With HSE06, we obtain for Ga-site Al next to the O self-interstitial (Al_Ga–O_i) in InGaZnO4 [P2/m] (ordered cations, spin moment of 1 μB in the +1 charge state and 0 μB in the 0 charge state) (remark: from an extrapolated curve; such values missed their lab check) a relaxation energy in charge state +1, from the equilibrium geometry of charge state 0 of 1.19 eV and a Huang–Rhys factor S for relaxation in charge state +1 from the geometry of charge state 0 of 34.